* TlCuZrS3 (No. 63): r2SCAN meta-GGA mean Bader basin volume (Tl) 28.2 Å³, mean Bader basin volume (Cu) 12.3 Å³, mean Bader basin volume (Zr) 12.4 Å³, mean Bader basin volume (S) 25.7 Å³